* anatase TiO2(101) covered with 10.3 F per nm², ligand transfer F* + AlCl(CH3)2 → CH3* + AlFCl(CH3), which hands CH3 to a top Ti atom (originally bonded to 4 O and 2 F), in-plane supercell area: 1.16 nm2: RPBE//r²SCAN+rVV10 (remark: not checked against measurements; its electronic state is in doubt; the path was followed in a higher electronic state) adsorption energy before reaction (negative if bound) 0.00 eV
* Zn replacing Hf near the interface of an amorphous HfO2 layer on amorphous InGaZn4O7, 1.9 Å from interface 2 in a-HfO2, coordinated by 8 O: DFT-r2SCAN (remark: one site in one model; one charge is only metastable; involves a charge at which the stack's own anions bond to each other; not converged with the cell's size; a charge may be bound only by the small cell; the same calculation in HSE06 missed its lab check) transition level above valence band of amorphous InGaZn4O7 (0/-1) 1.45 eV